Computed values

B2GeMgO6 (R-3, #148) (temperature: 300) was studied in Boltzmann equation in PET-MAD, on a structure that the potential relaxed and DFT didn't, where its off-diagonal share of the lattice thermal conductivity at 300 K in an MLIP-based BTE calculation equals 2.00 %, its four-phonon scattering fraction for heat-carrying phonons at 300 K (BTE, MLIP) equals 3.1 %, its phonon mean free path at which the normalized cumulative κL reaches 0.5 (BTE with an MLFF, T = 300 K) equals 32.5 nm, its a-axis lattice thermal conductivity at 300 K (BTE, machine-learned potential) equals 19.21 W/(m·K), its lattice thermal conductivity along the b axis at 300 K from the Boltzmann transport equation with a machine-learning potential equals 19.21 W/(m·K) and its lattice thermal conductivity along the c axis at 300 K (BTE, MLIP) equals 11.75 W/(m·K).
Experimentally, MnSi1.75 (alloy) has a thermal conductivity of 3.25 W/(m K) (single crystal, along a, lattice part, Wiedemann-Franz carrier part subtracted) and a thermal conductivity of 2.53 W/(m K) (single crystal, along c, lattice part, Wiedemann-Franz carrier part subtracted). Within Boltzmann equation in PET-MAD, on a structure that the potential relaxed and DFT didn't, Mn4Si7 (P-4c2) (temperature: 300) is found to have an off-diagonal share of the lattice thermal conductivity at 300 K in an MLIP-based BTE calculation of 42.78 %, a four-phonon scattering fraction for heat-carrying phonons at 300 K (BTE, MLIP) of 5.0 %, a phonon mean free path at which the normalized cumulative κL reaches 0.5 (BTE with an MLFF, T = 300 K) of 3.2 nm, an a-axis lattice thermal conductivity at 300 K (BTE, machine-learned potential) of 2.61 W/(m·K), a lattice thermal conductivity along the b axis at 300 K from the Boltzmann transport equation with a machine-learning potential of 2.61 W/(m·K) and a lattice thermal conductivity along the c axis at 300 K (BTE, MLIP) of 1.75 W/(m·K).